Computed values

With r2SCAN on HSE06 geometries, we obtain for the germanium-vacancy pair (GeAl–VN) in AlN (charge +1, spin 1/2, about Cs symmetry, nucleus: Al with 3 N at 1.86 to 1.89 Å, 3.11 Å from the atom with the most spin, mean of 2 alike) (remark: the isotropic part lacks core polarization) an a_iso(²⁷Al) of 119 MHz and a ²⁷Al anisotropic hyperfine constant b (A∥ = a + 2b) of 10.3 MHz.
Calculations on the fluorine-nitrogen pair (FO–NO) in alpha-Al₂O₃ (R3̄c) (charge -1, spin 1/2, about C1 symmetry, nucleus: Al with 5 O at 1.87 to 2.11 Å, with the most spin) with PBEsol on HSE06 geometries (remark: this charge is never the stable one; the isotropic part lacks core polarization) yield an a_iso(²⁷Al) of 1263 MHz and a ²⁷Al anisotropic hyperfine constant b (A∥ = a + 2b) of 24.5 MHz.